Calculated properties

1. gas-phase ion-pair formation e⁻ + SiMe2(OSiH3) → SiMe2⁺ + SiH3O⁻ + e⁻: B2GP-PLYP-D3(BJ)//ωB97X-D3(BJ) (remark: not checked against measurements) thermochemical threshold energy at 0 K 9.11 eV
2. SiCl2F(a) → SiClF(a) + Cl(a) on the Si-terminated (110) face of Mo3Si: harmonic transition-state theory on optB88-vdW//rev-vdW-DF2 (remark: the same calculation in rev-vdW-DF2 missed its lab check on barriers) log10 of the forward rate constant in s⁻¹ (200 °C) 9.0, log10 of the forward rate constant in s⁻¹ (300 °C) 9.7, log10 of the forward rate constant in s⁻¹ (400 °C) 10.2, log10 of the backward rate constant in s⁻¹ (300 °C, per site at unit coverages) 11.6
3. hydrogen-terminated silicon (110) with one hydrogen atom on each outermost silicon atom, Mo atom (in Cl2HMoO2; bonded to 2 O, H and 2 Cl) of reacted MoO2Cl2 (turned into Cl2HMoO2 (with H from the slab, on Si)), areal coverage of 0.80 per square nanometer: HSE06 ΔSCF on r2SCAN+rVV10 geometries (remark: its lab check passed, but had no case like this; its calibration, in a metal, may not carry over; other products may be lower; less sure, as electrons probably drifted into a level that the hole pulls down; less sure for a transition metal in a compound) core-level Mo 3d5/2 binding energy (from the vacuum level of the adsorbate-free surface, calibrated to one measured line) 236.34 eV
4. elementary step *SiCH3 → *CH3 + *Si on the Co/Si-terminated (100) facet of CoSi: RPBE//rev-vdW-DF2 activation barrier from the adsorbed reactant 1.01 eV
5. dissociative electron capture by gaseous CF2Cl2 to give CF2Cl + Cl⁻: B2GP-PLYP-D3(BJ)//ωB97X-D3(BJ) (remark: not checked against measurements) thermochemical threshold energy at 0 K -0.18 eV
6. CH3CHCl + H channel of gas-phase C2H5Cl dissociation, parent molecule: chloroethane: ωB97M-V//ωB97X-D3(BJ) (remark: not checked against measurements) bond dissociation energy at 0 K 4.10 eV
7. Pt9Cu3B5 in P-62m, r2SCAN structure: HSE06 hybrid DFT product ρλ of resistivity and mean free path (constant mean free path, along a) 61.9 ×10⁻¹⁶ Ω m², product ρλ of resistivity and mean free path (constant mean free path, along c) 11.4 ×10⁻¹⁶ Ω m², product ρλ of resistivity and mean free path (constant mean free path, from the conductivity's mean over directions) 25.0 ×10⁻¹⁶ Ω m²
8. GeH⁺ + NH2 + 2e⁻ channel in electron ionization of gas-phase GeH(NH2): PBE0-D3(BJ)//ωB97X-D3(BJ) (remark: not checked against measurements) thermochemical threshold energy at 0 K 11.53 eV
9. H–Ge(100)-2×1 (two H per dimer, one on each Ge), ordered monolayer of the alkene C8H8 (Ge-H* + R-CH=CH2 → Ge-CH2CH2R*, R = phenyl), Γ = 3.13 molecules nm⁻², 2/cell: rev-vdW-DF2 (remark: this kind of calculation missed its lab check) monolayer thickness (from the uncoated surface's top atom to the molecules', not counting H) 5.9 Å
10. AlF2* → AlF* + F* on Ir(111): harmonic transition-state theory on r2SCAN+rVV10//rev-vdW-DF2 (remark: the same calculation in rev-vdW-DF2 missed its lab check on barriers) log10 of the forward rate constant in s⁻¹ (200 °C) -1.5, log10 of the forward rate constant in s⁻¹ (300 °C) 1.0, log10 of the forward rate constant in s⁻¹ (400 °C) 2.7, log10 of the backward rate constant in s⁻¹ (300 °C, per site at unit coverages) 10.6
11. amorphous SiO2 surface with OH at an areal density of 4.1 nm⁻², C atom (in C7H6O; bonded to H and 2 C; one of 5 alike) of reacted benzaldehyde (inserted into a surface Si-O bond), areal coverage of 0.69 per square nanometer: HSE06 ΔSCF on r2SCAN+rVV10 geometries (remark: its lab check passed, but had no case like this; one small patch, and a learned potential made the glass; the surface is metastable, as it has a lower form; other products may be lower) core-level C 1s binding energy (from the vacuum level of the adsorbate-free surface, calibrated to one measured line) 290.22 eV
12. a-ZrSiO4, reaction Zr-O + H2O → Zr-OH + H-O of one molecule with one Zr-O bond, at a typical 2.12 Å bond making Zr–O–Zr angles of 109° and 132°, target Zr bonded to 7 O, leaving O to 3 Zr: PBE0-D3(BJ) on r2SCAN+rVV10 geometries (remark: barely checked against measurements; a learned potential made the glass; other bonds change too; probably about 0.2 eV too low, to judge by coupled cluster on molecules; the search is unsure in glasses with a metal; the attacked bond doesn't fully break; includes a lasting rearrangement of the glass) transition-state energy (relative to the free gas and the empty glass) 1.18 eV
13. AlN(0001), with NH2 on three in four of the top Al atoms and NH3 on the rest, bis(cyclopentadienyl)dihydridomolybdenum adsorbed, 1.00 nm² cell: ωB97M-V//r2SCAN+rVV10 (remark: not checked against measurements; the polar slab has an unscreened field) molecular adsorption energy (negative if bound) -0.82 eV
14. wz-ZnO with a cation-site Mg concentration of 33.3%, (0001) film, εxx = εyy = +3%, single SQS cell (Zn32Mg16O48): DFT (PBEsol) (remark: the same calculation in r2SCAN+rVV10 missed its lab check) optical permittivity perpendicular to c 4.16, optical permittivity along c 4.23
15. gas-phase reaction SiMe3(OMe) + HF → SiMe3F + MeOH: ωB97M(2)//PBE0-D3(BJ) (remark: not checked against measurements) reaction enthalpy at 298 K -44.9 kJ/mol
16. monoclinic HfO2 in P21/c, Si on Hf's site next to interstitial H, charge +1, atom: O with 1 H at 0.99 Å, 3 Hf at 2.18 to 2.31 Å and 1 O at 2.69 Å, 1.0 Å from the defect: r2SCAN meta-GGA Bader charge of O (ground state) -1.39 e, change in the Bader charge of O (from the perfect crystal) -0.04 e
17. short-circuited W(110)/Pca2_1-Hf0.5Zr0.5O2(001)/W(110) heterostructure, 8 cation planes thick, ordered alloy, bcc W strained to fit the film, abrupt single-domain model, polarization counted from cubic fluorite, with Al in place of all the outermost cations and 1/2 O removed for each outermost cation at its top interface, polarized away from the top interface, at the interface that the polarization points away from: r2SCAN+rVV10 (remark: not checked against measurements; the film reconstructed here) areal density of contacts from the film's O to the electrode's W 12.6 per nm², shortest length of contacts from the film's O to the electrode's W 2.03 Å, mean length of contacts from the film's O to the electrode's W 2.14 Å, areal density of contacts from the film's Al to the electrode's W 12.6 per nm², shortest length of contacts from the film's Al to the electrode's W 2.80 Å, mean length of contacts from the film's Al to the electrode's W 2.99 Å
18. GaAs in F-43m, [110] tensile deformation with full transverse and shear relaxation: r2SCAN meta-GGA true tensile stress (at 1% tensile strain) 1.17 GPa, true tensile stress (at 2.5% tensile strain) 2.84 GPa, true tensile stress (at 5% tensile strain) 5.34 GPa, true tensile stress (at 7.5% tensile strain) 7.41 GPa, true tensile stress (at 10% tensile strain) 9.15 GPa, true tensile stress (at 12.5% tensile strain) 10.6 GPa
19. zb-Ga0.75Sc0.25N:B with B on 2.08% of cation sites, relaxed lattice parameters and positions (zero stress), one Ga35Sc12BN48 SQS, no configurational averaging: r2SCAN+rVV10 (remark: not checked against measurements) lattice constant a 4.564 Å
20. the gas-phase dissociative electron attachment e⁻ + HfPh(OMe)3 → HfPh(OMe)2 + OCH3⁻: ωB97M-V//ωB97X-D3(BJ) (remark: not checked against measurements) thermochemical threshold energy at 0 K 3.88 eV
21. Si0.5Ge0.5(100)-(2×1), with one H on each dimer atom, etch step H(g) → H (on the site's own Si), with the surface's Ge-Si (the named bond) parted (the first reaction of H• near the Si-Ge back bond of (*Ge)2SiH2; once the site has reacted with 1 H2), Si site with initial d(Si–H) = 1.49, 1.49 Å and d(Si–Ge) = 2.38, 2.38 Å, 1.22 nm² supercell: HSE06-D3(BJ)//r2SCAN+rVV10 (remark: not checked against measurements; one random arrangement of the alloy) reaction energy (from the separated reactants to the product) -1.16 eV
22. gas-phase formation of MoO2(NH2NH)Cl and HCl from MoO2Cl2 and N2H4 by protonolysis: PW6B95-D3(BJ)//ωB97X-D3(BJ) (remark: the same calculation in ωB97M-V missed its lab check on activation energies) activation enthalpy at 298 K (from separated reactants, singlet path) 19.3 kJ/mol
23. amorphous oxide of In and Ga in the atomic ratio 1:5, Ga atom (bonded to 5 O at 1.85 to 2.06 Å), quenched sample no. 2, free of defects: r2SCAN meta-GGA (remark: such values missed their lab check; a learned potential made the glass) quadrupole coupling C_Q of ⁷¹Ga -20.1 MHz, field-gradient asymmetry η 0.43
24. WSi2 in I4/mmm, C11b crystal, (110)[1-11] shear loading, hydrostatic confining pressure held at 8 GPa, other stresses relaxed, stress and strain exclude the hydrostatic preload: r2SCAN meta-GGA strain enthalpy (at 21% shear strain) 333.4 meV/atom, strain enthalpy (at 24.5% shear strain) 426.4 meV/atom, strain enthalpy (at 28% shear strain) 518.6 meV/atom
25. hydroxylated α-Al2O3(0001) surface with 15.3 bridging OH groups per nm², Cl atom (no bond to the surface; accepting 3 H bonds from O) of reacted HCl (split into Cl (with no bond to the surface) and H (on O)), areal coverage of 0.73 per square nanometer: r2SCAN on r2SCAN+rVV10 geometries (remark: other products may be lower) Bader charge of Cl (ground state) -0.75 e, Bader charge of Cl (with the core hole, counting its charge) 0.06 e, adsorbate's gain of Bader electrons with the core hole (which overstates the charge transfer) 0.19
26. gaseous HCl, 10 Pa in 100 Pa of N2: unimolecular rate theory on CCSD(T)//PBE0-D3(BJ) (remark: the same calculation in ωB97M-V missed its lab check on main-group rates) log10 of an upper bound on the total one-step unimolecular decomposition rate in s⁻¹ (100 °C) -52.2, log10 of an upper bound on the total one-step unimolecular decomposition rate in s⁻¹ (200 °C) -39.7, log10 of an upper bound on the total one-step unimolecular decomposition rate in s⁻¹ (300 °C) -31.6, log10 of an upper bound on the total one-step unimolecular decomposition rate in s⁻¹ (400 °C) -25.9
27. amorphous Ga2O3, O atom (bonded to 3 Ga at 1.84 to 1.95 Å), defect-free, quenched sample 1: LAK on r2SCAN geometries (remark: such values missed their lab check; a learned potential made the glass) quadrupole coupling C_Q of ¹⁷O 5.21 MHz
28. CH3CH(CH3)CHC(CH3)CH3* → CH3C(CH3)CHC(CH3)CH3* + H* on Ru(10-15): harmonic transition-state theory on optB88-vdW//rev-vdW-DF2 (remark: the same calculation in rev-vdW-DF2 missed its lab check on barriers) log10 of the forward rate constant in s⁻¹ (200 °C) 12.2, log10 of the forward rate constant in s⁻¹ (300 °C) 12.5, log10 of the forward rate constant in s⁻¹ (400 °C) 12.6, log10 of the backward rate constant in s⁻¹ (300 °C, per site at unit coverages) 5.8, log10 of the reaction probability per collision from the gas (300 °C) 0.0
29. gaseous CdCl2 in the saturated vapor over solid CdCl2, layered structure, space group R-3m, 1 formula unit per primitive cell: r2SCAN+rVV10//rev-vdW-DF2 (remark: the same calculation in rev-vdW-DF2 missed its lab check on differences between like compounds; melting and decomposition are ignored) mole fraction (at the temperature where the vapor pressure is 1 Torr) 1
30. gas-phase reaction Sn(NEtMe)2 → Sn(NHMe)(NEtMe) + C2H4: PBE0-D3(BJ) (remark: not checked against measurements) activation enthalpy at 298 K (one step) 256.8 kJ/mol, activation entropy at 298 K and 1 bar (one step) 1 J/(mol K)
31. third transition state in the aqueous cleavage of the Si-O bond of Si(OH)3-OCH3 (a cluster model of deposited SiO2) by water, 3 further explicit waters, in pure water, associative path; at this point: Si-O breaks: ωB97M-V/SMD//B3LYP-D4 Si-O Wiberg bond order (bond to the leaving group) 0.18, intrinsic atomic orbital charge on the central Si 1.92 e, intrinsic atomic orbital charge on the leaving O -0.60 e
32. a-Ta2O5 slab with 4.7 surface OH per nm², HfI4 adsorbed, 1.27 nm² of surface per supercell: transition-state theory on rev-vdW-DF2//r2SCAN+rVV10 (remark: not checked against measurements; includes a surface proton's move; one patch of a glass that a learned potential made; the slab has a lower form) Arrhenius activation energy of molecular desorption (250 °C) 2.13 eV, log10 of the rate constant of molecular desorption in s⁻¹ (150 °C) -7.4, log10 of the rate constant of molecular desorption in s⁻¹ (250 °C) -2.5, log10 of the rate constant of molecular desorption in s⁻¹ (350 °C) 0.7, log10 of the rate constant of molecular desorption in s⁻¹ (450 °C) 3.1